Simulation summary

With r2SCAN+D3(BJ)-ATM, we obtain for Be2N3P [Cmc21, No. 36] (ε = +1.5% along [001], all other strain components zero) a low-frequency dielectric constant of 9.
Calculations on C2NNbW2 [Amm2, No. 38] with HSE06 yield a near-Fermi-level density of states (DOS, window half-width ≈ 0.2 eV) of 0.066 states/eV per atom.
Calculations on InNi4Sb [C2/m, No. 12] with PBEsol yield a near-Fermi-level density of states (DOS, window half-width ≈ 0.2 eV) of 0.653 states/eV per atom.
With MACE-MPA-0 (machine-learned potential), we obtain for Ag8ScTi [P4/m, No. 83] a lowest Γ-point phonon frequency excluding acoustic modes (imaginary reported as negative) of 81.20 cm^-1.
With LDA+U, we obtain for La2MgO6Si [R-3, No. 148] a volume of 11 Å³ per atom.
Calculations on V5Pd [Cmmm] with LDA yield a volume of 13 Å³ per atom.
With MS1, we obtain for BeCd3STe3 [Cm, No. 8] (remark: doubtful: it includes the strain energy of another functional's geometry) an E_form of -0.5 eV per atom.
With r2SCAN+D3(BJ)-ATM, we obtain for ordered Zr0.5Ti0.5Br4 [P2, No. 3] a low-frequency dielectric constant of 7.
Calculations on Pt2Se4Te2Ti [P-3m1, No. 164] (under uniaxial strain of -1% in the [11-20] direction) with HSE06+D3(BJ) yield a near-Fermi-level density of states (DOS, window half-width ≈ 0.2 eV) of 0.165 states/eV per atom, a degree of spin polarisation around E_F of 54.70 %, a maximum local spin moment of 0.297 μ_B, a strain energy per atom of -0.397 meV atom⁻¹ and a uniaxial stress (+ tensile, − compressive) of -1.183 GPa.
With PBEsol+U, we obtain for Be3CdSe3Te [R3m, No. 160] a conduction-band effective mass of 0.28 m₀.
Calculations on Cu2Ga2ScY [P-3m1, No. 164] (under 3 GPa) with HSEsol yield a lowest Γ-point phonon frequency excluding acoustic modes (imaginary reported as negative) of 96.20 cm^-1.
Calculations on ordered Hf0.6Zr0.4S0.2Se1.8 [P3m1, No. 156] with HSE06 yield a theoretical VBM–CBM gap of 1.0 eV.